Calculated properties

LC-ωPBE-D3(BJ)/SMD//B3LYP-D4 predicts that H₃PO₄ attack on a ZrF₃-OZr(OH)₃ cluster representing ZrO₂ with Zr–O bond rupture in aqueous medium (3 added explicit waters, c(etchant) = 1 mol/L, via initial addition of the new group to the metal) (remark: this method missed its lab check; includes the metal's uptake of water; the metal may hold too few waters; forms with a further bridge, which can be much lower, were left out) has a Gibbs energy of the first transition state relative to the separated reactants (Zr-O forms, 25 °C) of -86.0 kJ/mol, a Gibbs energy of the second transition state relative to the separated reactants (H transfer, 25 °C) of -112.5 kJ/mol and a Gibbs energy of the third transition state relative to the separated reactants (Zr-O forms, 25 °C) of -111.3 kJ/mol.
PBE0-D3(BJ)/SMD//B3LYP-D4 predicts that the aqueous cleavage of the Si-H bond of Si(SiH3)(OH)2-H (a cluster model of silicon) by OH⁻ with N(CH3)4⁺ (3 further explicit waters, etchant at 1 mol/L, its parts already together, associative path) (remark: this method missed its lab check; no saddle was found, so a constrained structure stands in for it) has a Gibbs energy of the first transition state relative to the separated reactants (Si-O forms, 25 °C) of 25.7 kJ/mol.
LC-ωPBE-D3(BJ)/SMD//B3LYP-D4 gives the aqueous cleavage of the Ge-O bond of Ge(OH)-OGeOH (a cluster model of GeO) by HF with H3O⁺ (3 further explicit waters, etchant at 1 mol/L, its parts already together, associative path) (remark: this method missed its lab check; no saddle was found, so a constrained structure stands in for it) a Gibbs energy of the first transition state relative to the separated reactants (Ge-O forms, 25 °C) of 18.8 kJ/mol.
r²SCAN-D4/SMD//B3LYP-D4 predicts that the breaking of the Si-N bond in a cluster model of SiCN, Si(NH₂)₃-N(CH₃)SiH₃, by HF with H₃O⁺ participation in the aqueous phase (3 extra explicit H2O, [preassociated etchant] = 1 M, associative mechanism) (remark: this method missed its lab check; no saddle was found, so a constrained structure stands in for it) has a Gibbs energy of the first transition state relative to the separated reactants (Si-O forms, 25 °C) of -30.9 kJ/mol.
r²SCAN-D4/SMD//B3LYP-D4 gives the aqueous oxidation of the Si-Sb bond of SiH2(OH)-SbH2 (a cluster model of antimony-doped silicon) by peracetic acid (extra explicit H2O: 3, etchant: 1 mol/L, reaction type: multistep oxidation) (remark: this method missed its lab check; in ωB97M-V/SMD it lies below a neighboring minimum, so is no barrier from that side) a Gibbs energy of the first transition state relative to the separated reactants (Si-O forms and H transfer, 25 °C) of 61.4 kJ/mol.
PBE0-D3(BJ)/SMD//B3LYP-D4 predicts that the NH₃-promoted aqueous-phase hydrolysis of the Ge-Si linkage in the GeH(SiH₃)(OH)-SiH₃ cluster representing SiGe (associative pathway, 3 additional explicit waters, etchant concentration 1 mol/L) (remark: this method missed its lab check; in ωB97M-V/SMD it lies below a neighboring minimum, so is no barrier from that side) has a Gibbs energy of the first transition state relative to the separated reactants (Ge-O forms and H transfer, 25 °C) of 41.8 kJ/mol.
PBE0-D3(BJ)/SMD//B3LYP-D4 gives HF₂⁻-induced Si–Si bond breaking in SiH(OSiH₃)(SiH₃)–SiH₃ in water (cluster model for native silicon oxide) (associative pathway, 3 additional explicit waters, etchant concentration 1 mol/L) (remark: this method missed its lab check; no saddle was found, so a constrained structure stands in for it; in ωB97M-V/SMD it lies below a neighboring minimum, so is no barrier from that side) a Gibbs energy of the first transition state relative to the separated reactants (Si-F forms, 25 °C) of 40.2 kJ/mol.
PBE0-D3(BJ)/SMD//B3LYP-D4 predicts that the wet chemical oxidation of the Si-Si bond in silicon (cluster model SiH₂(SiH₃)-SiH₃) by aqueous HO₂⁻ (extra explicit H2O: 2, etchant: 1 mol/L, reaction type: multistep oxidation) (remark: this method missed its lab check; the vibrations don't confirm a saddle) has a Gibbs energy of the first transition state relative to the separated reactants (Si-O forms, 25 °C) of 36.0 kJ/mol.
DLPNO-CCSD(T)/CBS//B3LYP-D4 plus ωB97M-V/SMD solvation gives F⁻-mediated splitting of SiF₃-N(CH₃)SiH₃ (SiCN model cluster) at its Si–N bond under aqueous conditions (associative pathway, 3 additional explicit waters, etchant concentration 1 mol/L) (remark: this method missed its lab check; no saddle was found, so a constrained structure stands in for it; in ωB97M-V/SMD it lies below a neighboring minimum, so is no barrier from that side) a Gibbs energy of the first transition state relative to the separated reactants (Si-F forms, 25 °C) of 35.4 kJ/mol.
r²SCAN-D4/SMD//B3LYP-D4 predicts that the splitting of Si(OH)₃-OGe(OH)₃ (model cluster for the oxide of SiGe) at its Si–O bond by H₃PO₄ together with H₃O⁺ in aqueous medium (3 extra explicit H2O, [preassociated etchant] = 1 M, associative mechanism) (remark: this method missed its lab check; in ωB97M-V/SMD it lies below a neighboring minimum, so is no barrier from that side) has a Gibbs energy of the first transition state relative to the separated reactants (Si-O forms, 25 °C) of 43.8 kJ/mol and a Gibbs energy of the third transition state relative to the separated reactants (Si-O breaks, 25 °C) of 56.2 kJ/mol.
ωB97M-V/SMD//B3LYP-D4 predicts that the breaking of the silicon-silicon bond in SiF₃-SiH₂SiH₃ (a molecular model of silicon) by the F⁻ ion in water (associative pathway, 3 additional explicit waters, etchant concentration 1 mol/L) (remark: this method missed its lab check; no saddle was found, so a constrained structure stands in for it) has a Gibbs energy of the first transition state relative to the separated reactants (Si-F forms, 25 °C) of 23.3 kJ/mol.
LC-ωPBE-D3(BJ)/SMD//B3LYP-D4 predicts that the aqueous cleavage of the Si-O bond of Si(OH)3-OC(O)CH3 (a cluster model of deposited SiO2) by water (helped by H3PO4) (associative pathway, 3 additional explicit waters, etchant concentration 1 mol/L) (remark: this method missed its lab check; no saddle was found, so a constrained structure stands in for it; in ωB97M-V/SMD it lies below a neighboring minimum, so is no barrier from that side) has a Gibbs energy of the first transition state relative to the separated reactants (Si-O forms, 25 °C) of 41.3 kJ/mol.
LC-ωPBE-D3(BJ)/SMD//B3LYP-D4 predicts that Si–N bond cleavage by F⁻ in the silicon nitride cluster model SiF₃-N(SiH₃)₂ in aqueous solution (associative pathway, 2 additional explicit waters, etchant concentration 1 mol/L) (remark: this method missed its lab check; no saddle was found, so a constrained structure stands in for it) has a Gibbs energy of the first transition state relative to the separated reactants (Si-F forms, 25 °C) of 33.9 kJ/mol.
ωB97M-V/C-PCM//B3LYP-D4 gives the aqueous oxidation of the Si-Si bond of SiH2(NH2)-SiH3 (a cluster model of silicon-rich nitride) by H2O2 (3 further explicit waters, etchant at 1 mol/L, multistep oxidation) (remark: this method missed its lab check; no saddle was found, so a constrained structure stands in for it) a Gibbs energy of the first transition state relative to the separated reactants (Si-O forms, 25 °C) of 59.0 kJ/mol.
LC-ωPBE-D3(BJ)/SMD//B3LYP-D4 predicts that the aqueous oxidation of the Si-H bond of SiH(NH2)2-H (a cluster model of hydrogen-rich nitride or polysilazane) by peracetic acid (extra explicit H2O: 3, etchant: 1 mol/L, reaction type: multistep oxidation) (remark: this method missed its lab check; no saddle was found, so a constrained structure stands in for it; in ωB97M-V/SMD it lies below a neighboring minimum, so is no barrier from that side) has a Gibbs energy of the first transition state relative to the separated reactants (Si-O forms, 25 °C) of 26.3 kJ/mol.
ωB97M-V/SMD//B3LYP-D4 predicts that H₃PO₄ attack on a SiF₃-OSi(OH)₃ cluster representing SiO₂ with Si–O bond rupture in aqueous medium (associative pathway, 6 additional explicit waters, etchant concentration 1 mol/L) (remark: this method missed its lab check; no saddle was found, so a constrained structure stands in for it) has a Gibbs energy of the first transition state relative to the separated reactants (Si-O forms, 25 °C) of 28.3 kJ/mol.
ωB97M-V/SMD//B3LYP-D4 gives the HF-mediated cleavage, with H₃PO₄, of the Si–N bond in the SiO_xN_y cluster Si(OSiH₃)(NH₂)₂–NHSiH₃ in aqueous solution (3 extra explicit H2O, [preassociated etchant] = 1 M, associative mechanism) (remark: this method missed its lab check) a Gibbs energy of the first transition state relative to the separated reactants (Si-F forms, 25 °C) of 1.1 kJ/mol, a Gibbs energy of the first intermediate relative to the separated reactants (adduct, 25 °C) of -46.0 kJ/mol, a Gibbs energy of the second intermediate relative to the separated reactants (adduct, 25 °C) of -73.7 kJ/mol, a Gibbs energy of the third transition state relative to the separated reactants (Si-O forms, 25 °C) of -37.8 kJ/mol, a Gibbs energy of the third intermediate relative to the separated reactants (adduct, 25 °C) of -69.4 kJ/mol and a Gibbs energy of the fourth transition state relative to the separated reactants (2 H transfers, 25 °C) of -57.0 kJ/mol.
LC-ωPBE-D3(BJ)/SMD//B3LYP-D4 gives the aqueous cleavage of the Si-Si bond of SiH(OSiH3)(SiH3)-SiH3 (a cluster model of silicon's native oxide) by OH⁻ with N(CH3)4⁺ (3 extra explicit H2O, [preassociated etchant] = 1 M, associative mechanism) (remark: this method missed its lab check; in ωB97M-V/SMD it lies below a neighboring minimum, so is no barrier from that side) a Gibbs energy of the first transition state relative to the separated reactants (Si-O forms and H transfer, 25 °C) of 27.5 kJ/mol and a Gibbs energy of the third transition state relative to the separated reactants (H transfer, 25 °C) of 7.5 kJ/mol.
ωB97M-V/C-PCM//B3LYP-D4 gives Si-C bond rupture in the SiF₃-CH₂F model cluster by HF₂⁻(aq), representing a pristine or plasma-processed low-k film (associative pathway, 3 additional explicit waters, etchant concentration 1 mol/L) (remark: this method missed its lab check; no saddle was found, so a constrained structure stands in for it) a Gibbs energy of the first transition state relative to the separated reactants (Si-F forms and H transfer, 25 °C) of 34.1 kJ/mol.
r²SCAN-D4/SMD//B3LYP-D4 gives the oxidation of the Si–Ge bond in SiH₃-GeH₃ (a cluster model of SiGe) by aqueous H₂O₂ in the presence of HF (3 additional explicit water molecules, 1 M preassociated etchant, stepwise oxidation) (remark: this method missed its lab check; in ωB97M-V/SMD it lies below a neighboring minimum, so is no barrier from that side) a Gibbs energy of the first transition state relative to the separated reactants (Si-O forms and 4 H transfers, 25 °C) of 82.6 kJ/mol.
ωB97M-V/SMD//B3LYP-D4 gives aqueous-phase Ge–O bond scission in the cluster model Ge(GeH₃)₃–OGeH₃ of native GeOx, etchant HCl (3 extra explicit H2O, [preassociated etchant] = 1 M, associative mechanism) (remark: this method missed its lab check; no saddle was found, so a constrained structure stands in for it) a Gibbs energy of the first transition state relative to the separated reactants (Ge-Cl forms, 25 °C) of 22.8 kJ/mol and a Gibbs energy of the second transition state relative to the separated reactants (Ge-O breaks, 25 °C) of -13.4 kJ/mol.